amorphous InZnO_x (In/Zn = 1/3), Zn atom (bonded to 4 O; 3.10 Å from the defect) at an O vacancy holding two H (charge +2; as one H on metal and a hydroxyl; the missing O was bonded to 2 In and 2 Zn; nearest metals Zn at 1.8 Å, Zn at 2.3 Å, In at 2.5 Å, In at 2.6 Å and Zn at 2.8 Å) by r2SCAN (remark: not checked against measurements; a learned potential made the glass; without the cell's charged background, about 0.2 eV higher per unit of positive charge; with the core hole its sign may differ) → Zn 1s binding energy shift in the initial-state approximation, relative to the Zn mean in the pristine film 0.06 eV, initial-state Zn 1s core-level binding energy shift relative to the same atom in the defect-free structure -0.09 eV
low-density a-InGaZnO4 (ρ = 5.53 g/cm³), Zn atom (bonded to 4 O; 3.47 Å from the defect) at an O vacancy holding two H (charge 0; as two H on metals; the missing O was bonded to 1 In and 2 Ga; nearest metals Ga at 1.6 Å, In at 2.2 Å, Ga at 2.5 Å, Zn at 2.9 Å and Ga at 3.6 Å) by r2SCAN (remark: not checked against measurements; a learned potential made the glass; with the core hole its sign may differ) → Zn 1s binding energy shift in the initial-state approximation, relative to the Zn mean in the pristine film -0.23 eV, initial-state Zn 1s core-level binding energy shift relative to the same atom in the defect-free structure 0.04 eV
amorphous In-Ga-Zn oxide (In:Ga:Zn = 2:1:1), Zn atom (bonded to 4 O; 3.53 Å from the defect) at an O vacancy holding one H (charge +1; as H on metal; the missing O was bonded to 1 In, 1 Ga and 2 Zn; nearest metals In at 1.9 Å, Zn at 2.0 Å, Zn at 2.1 Å, Ga at 2.2 Å and Ga at 3.6 Å) by r2SCAN (remark: not checked against measurements; a learned potential made the glass; without the cell's charged background, about 0.2 eV higher per unit of positive charge; with the core hole its sign may differ) → Zn 1s binding energy shift in the initial-state approximation, relative to the Zn mean in the pristine film -0.24 eV, initial-state Zn 1s core-level binding energy shift relative to the same atom in the defect-free structure -0.25 eV
amorphous InZnO_x (In/Zn = 1/1), Zn atom (neighbours O at 1.93, 1.97 and 2.20 Å; H at 1.59 Å; nearest metal Zn at 2.78 Å; 1.59 Å from the defect) at an O vacancy holding one H (charge -1; as H on metal; the missing O was bonded to 2 In and 1 Zn; nearest metals In at 1.6 Å, In at 1.8 Å, Zn at 2.3 Å, In at 3.2 Å and In at 3.3 Å) by r2SCAN (remark: not checked against measurements; a learned potential made the glass; the structure isn't a minimum in HSE06; it may ionize in a larger cell; metals trap two of the electrons, and in HSE06 such forms are almost never as stable as charge +1; without the cell's charged background, about 0.2 eV higher per unit of positive charge; with the core hole its sign may differ) → Zn 1s binding energy shift in the initial-state approximation, relative to the Zn mean in the pristine film 0.86 eV, initial-state Zn 1s core-level binding energy shift relative to the same atom in the defect-free structure 0.76 eV
amorphous In-Ga-Zn-O (In:Ga:Zn = 1:1:2), Zn atom (bonded to 4 O; to 3 O without the defect; 3.69 Å from the defect) at interstitial H (charge -1; as H on metal; nearest metals Zn at 1.7 Å, Zn at 1.8 Å, Ga at 2.2 Å, Zn at 2.9 Å and Zn at 3.1 Å) by r2SCAN (remark: not checked against measurements; a learned potential made the glass; usually not the lowest form at this charge; includes a lasting rearrangement of the glass; without the cell's charged background, about 0.2 eV higher per unit of positive charge; with the core hole its sign may differ) → Zn 1s binding energy shift in the initial-state approximation, relative to the Zn mean in the pristine film 0.18 eV, initial-state Zn 1s core-level binding energy shift relative to the same atom in the defect-free structure -0.18 eV
amorphous InZnO_x (In/Zn = 1/2), Zn atom (neighbours O at 1.93, 1.95, 1.96 and 2.05 Å; nearest metal Zn at 3.02 Å; 2.3 Å from the defect) at interstitial H (charge +1; as a hydroxyl; nearest metals Zn at 2.3 Å, In at 2.6 Å, In at 2.8 Å, In at 2.9 Å and Zn at 3.2 Å) by r2SCAN (remark: not checked against measurements; a learned potential made the glass; without the cell's charged background, about 0.2 eV higher per unit of positive charge; with the core hole its sign may differ) → Zn 1s binding energy shift in the initial-state approximation, relative to the Zn mean in the pristine film -0.08 eV, initial-state Zn 1s core-level binding energy shift relative to the same atom in the defect-free structure 0.62 eV
amorphous Ga-Zn oxide (Ga:Zn = 1:5), Zn atom (bonded to 4 O; 3.66 Å from the defect) at an O vacancy holding two H (charge 0; as two H on metals; the missing O was bonded to 4 Zn; nearest metals Zn at 1.7 Å, Zn at 1.8 Å, Zn at 2.8 Å, Zn at 2.9 Å and Zn at 3.7 Å) by r2SCAN (remark: not checked against measurements; a learned potential made the glass; with the core hole its sign may differ) → Zn 1s binding energy shift in the initial-state approximation, relative to the Zn mean in the pristine film -0.09 eV, initial-state Zn 1s core-level binding energy shift relative to the same atom in the defect-free structure -0.04 eV
amorphous In-Ga-Zn-O (In:Ga:Zn = 1:3:6), Zn atom (bonded to 4 O; 3.54 Å from the defect) at an O vacancy holding two H (charge 0; as two H on metals; the missing O was bonded to 1 In, 1 Ga and 1 Zn; nearest metals Ga at 2.2 Å, Zn at 2.2 Å, In at 2.3 Å, Zn at 3.3 Å and Zn at 3.5 Å) by r2SCAN (remark: not checked against measurements; a learned potential made the glass; with the core hole its sign may differ) → Zn 1s binding energy shift in the initial-state approximation, relative to the Zn mean in the pristine film -0.08 eV, initial-state Zn 1s core-level binding energy shift relative to the same atom in the defect-free structure -0.01 eV
amorphous In-Ga-Zn-O (In:Ga:Zn = 5:1:6), Zn atom (neighbours O at 1.93, 1.96, 1.97 and 2.01 Å; nearest metal Zn at 2.73 Å), quenched, defect-free, sample ID 1 by r2SCAN (remark: not checked against measurements; a learned potential made the glass) → Zn 1s binding energy shift in the initial-state approximation, relative to the Zn mean in the pristine film -0.08 eV
amorphous Ga-Zn oxide (Ga:Zn = 1:2), Zn atom (bonded to 4 O; 3.67 Å from the defect) at interstitial H (charge +1; as a hydroxyl; nearest metals Zn at 2.5 Å, Zn at 2.5 Å, Zn at 2.5 Å, Zn at 2.9 Å and Ga at 2.9 Å) by r2SCAN (remark: not checked against measurements; a learned potential made the glass; without the cell's charged background, about 0.2 eV higher per unit of positive charge; with the core hole its sign may differ) → Zn 1s binding energy shift in the initial-state approximation, relative to the Zn mean in the pristine film 0.39 eV, initial-state Zn 1s core-level binding energy shift relative to the same atom in the defect-free structure 0.09 eV
amorphous InZnO_x (In/Zn = 1/5), Zn atom (bonded to 4 O; 3.19 Å from the defect) at an O vacancy (charge 0; the missing O was bonded to 3 In; nearest metals In at 1.8 Å, In at 1.9 Å, In at 2.3 Å, Zn at 3.1 Å and Zn at 3.2 Å) by r2SCAN (remark: not checked against measurements; a learned potential made the glass; with the core hole its sign may differ) → Zn 1s binding energy shift in the initial-state approximation, relative to the Zn mean in the pristine film 0.20 eV, initial-state Zn 1s core-level binding energy shift relative to the same atom in the defect-free structure -0.01 eV
amorphous In-Ga-Zn oxide (In:Ga:Zn = 4:1:1), Zn atom (bonded to 4 O; 2.60 Å from the defect) at interstitial H (charge +1; as a hydroxyl; nearest metals In at 2.6 Å, Zn at 2.6 Å, In at 2.7 Å, In at 2.8 Å and Ga at 3.2 Å) by r2SCAN (remark: not checked against measurements; a learned potential made the glass; without the cell's charged background, about 0.2 eV higher per unit of positive charge; with the core hole its sign may differ) → Zn 1s binding energy shift in the initial-state approximation, relative to the Zn mean in the pristine film 0.10 eV, initial-state Zn 1s core-level binding energy shift relative to the same atom in the defect-free structure 0.16 eV
amorphous Ga-Zn oxide (Ga:Zn = 1:1), Zn atom (bonded to 3 O; 3.97 Å from the defect) at an O vacancy (charge +2; the missing O was bonded to 1 Ga and 3 Zn; nearest metals Ga at 2.5 Å, Zn at 2.6 Å, Zn at 2.7 Å, Zn at 2.8 Å and Ga at 3.6 Å) by r2SCAN (remark: not checked against measurements; a learned potential made the glass; includes a lasting rearrangement of the glass; without the cell's charged background, about 0.2 eV higher per unit of positive charge; with the core hole its sign may differ) → Zn 1s binding energy shift in the initial-state approximation, relative to the Zn mean in the pristine film 0.06 eV, initial-state Zn 1s core-level binding energy shift relative to the same atom in the defect-free structure -0.18 eV
amorphous In-Ga-Zn-O (In:Ga:Zn = 3:1:2), Zn atom (bonded to 4 O; 3.44 Å from the defect) at interstitial H (charge +1; as a hydroxyl; nearest metals In at 2.6 Å, In at 2.6 Å, In at 2.7 Å, In at 3.1 Å and In at 3.3 Å) by r2SCAN (remark: not checked against measurements; a learned potential made the glass; without the cell's charged background, about 0.2 eV higher per unit of positive charge; with the core hole its sign may differ) → Zn 1s binding energy shift in the initial-state approximation, relative to the Zn mean in the pristine film -0.33 eV, initial-state Zn 1s core-level binding energy shift relative to the same atom in the defect-free structure 0.02 eV
amorphous In-Ga-Zn-O (In:Ga:Zn = 1:1:4), Zn atom (bonded to 4 O; 2.37 Å from the defect) at interstitial H (charge +1; as a hydroxyl; nearest metals Zn at 2.4 Å, Zn at 2.4 Å, Zn at 2.5 Å, Zn at 2.7 Å and Zn at 2.8 Å) by r2SCAN (remark: not checked against measurements; a learned potential made the glass; without the cell's charged background, about 0.2 eV higher per unit of positive charge; with the core hole its sign may differ) → Zn 1s binding energy shift in the initial-state approximation, relative to the Zn mean in the pristine film -0.21 eV, initial-state Zn 1s core-level binding energy shift relative to the same atom in the defect-free structure 0.10 eV
amorphous In-Ga-Zn-O (In:Ga:Zn = 4:2:3), Zn atom (bonded to 5 O; to 4 O without the defect; 2.36 Å from the defect) at interstitial H (charge -1; as a hydroxyl; nearest metals Zn at 2.4 Å, Zn at 2.4 Å, Ga at 2.5 Å, Zn at 2.6 Å and Ga at 2.8 Å) by r2SCAN (remark: not checked against measurements; a learned potential made the glass; it may ionize in a larger cell; metals trap two of the electrons, and in HSE06 such forms are almost never as stable as charge +1; without the cell's charged background, about 0.2 eV higher per unit of positive charge; with the core hole its sign may differ) → Zn 1s binding energy shift in the initial-state approximation, relative to the Zn mean in the pristine film -0.17 eV, initial-state Zn 1s core-level binding energy shift relative to the same atom in the defect-free structure 0.23 eV
amorphous In-Ga-Zn-O (In:Ga:Zn = 1:3:2), Zn atom (bonded to 4 O; 2.86 Å from the defect) at an O vacancy holding two H (charge +2; as one H on metal and a hydroxyl; the missing O was bonded to 2 Ga and 1 Zn; nearest metals Ga at 1.9 Å, Ga at 2.0 Å, Zn at 2.9 Å, Ga at 3.3 Å and Ga at 3.3 Å) by r2SCAN (remark: not checked against measurements; a learned potential made the glass; without the cell's charged background, about 0.2 eV higher per unit of positive charge; with the core hole its sign may differ) → Zn 1s binding energy shift in the initial-state approximation, relative to the Zn mean in the pristine film 0.12 eV, initial-state Zn 1s core-level binding energy shift relative to the same atom in the defect-free structure 0.22 eV
amorphous In-Ga-Zn-O (In:Ga:Zn = 2:1:3), Zn atom (bonded to 5 O; 2.60 Å from the defect) at an O vacancy holding two H (charge 0; as two H on metals; the missing O was bonded to 1 In, 1 Ga and 2 Zn; nearest metals Ga at 1.9 Å, Zn at 2.1 Å, Zn at 2.1 Å, In at 2.4 Å and Zn at 3.3 Å) by r2SCAN (remark: not checked against measurements; a learned potential made the glass; with the core hole its sign may differ) → Zn 1s binding energy shift in the initial-state approximation, relative to the Zn mean in the pristine film 0.15 eV, initial-state Zn 1s core-level binding energy shift relative to the same atom in the defect-free structure -0.06 eV
amorphous In-Ga-Zn-O (In:Ga:Zn = 3:1:1), Zn atom (neighbours O at 1.93, 1.94, 1.99 and 2.06 Å; nearest metal In at 2.96 Å; 2.71 Å from the defect) at interstitial H (charge +1; as a hydroxyl; nearest metals Ga at 2.4 Å, Zn at 2.7 Å, Zn at 2.8 Å, Zn at 2.9 Å and Ga at 3.0 Å) by r2SCAN (remark: not checked against measurements; a learned potential made the glass; without the cell's charged background, about 0.2 eV higher per unit of positive charge; with the core hole its sign may differ) → Zn 1s binding energy shift in the initial-state approximation, relative to the Zn mean in the pristine film 0.14 eV, initial-state Zn 1s core-level binding energy shift relative to the same atom in the defect-free structure 0.29 eV
amorphous In-Ga-Zn-O (In:Ga:Zn = 1:2:1), Zn atom (bonded to 4 O; 3.44 Å from the defect) at an O vacancy (charge +2; the missing O was bonded to 1 In, 1 Ga and 1 Zn; nearest metals Zn at 2.1 Å, Ga at 2.7 Å, In at 2.9 Å, Zn at 3.4 Å and Ga at 3.5 Å) by r2SCAN (remark: not checked against measurements; a learned potential made the glass; includes a lasting rearrangement of the glass; without the cell's charged background, about 0.2 eV higher per unit of positive charge; with the core hole its sign may differ) → Zn 1s binding energy shift in the initial-state approximation, relative to the Zn mean in the pristine film 0.09 eV, initial-state Zn 1s core-level binding energy shift relative to the same atom in the defect-free structure 0.09 eV